First-principles data

We ran LDA on r2SCAN+rVV10 geometries on a free-standing (111) slab of monoclinic (P21/c) Hf$_{0.5}$Zr$_{0.5}$O$_{2}$ with 4 cation layers (plane-by-plane Hf/Zr ordering, uncovered surfaces) (remark: not checked against measurements) and found that its surface energy (mean of both faces) is 1.59 J/m², its energy relative to the bulk monoclinic (P21/c) phase is 606.2 meV per cation and its magnitude of the difference between its faces' vacuum levels is 0.01 eV. We ran HSE06 (partly with r2SCAN force constants) + T-matrix and Boltzmann transport on a lanthanum substitutional on silicon in zincblende carborundum (neutral charge state, 1 unpaired electron, defect concentration 1 × 10²⁰ cm⁻³, T = 300 K, RTA) (remark: the same calculation in r2SCAN missed its lab check; leaves out scattering by the defect's spin or reorientation; may not be converged in the phonon mesh; from a small supercell, whose images affect the defect strongly) and found that its phonon frequency (below which 50% of the heat is carried) is 6.5 THz and its phonon mean free path (below which 50% of the heat is carried) is 86 nm.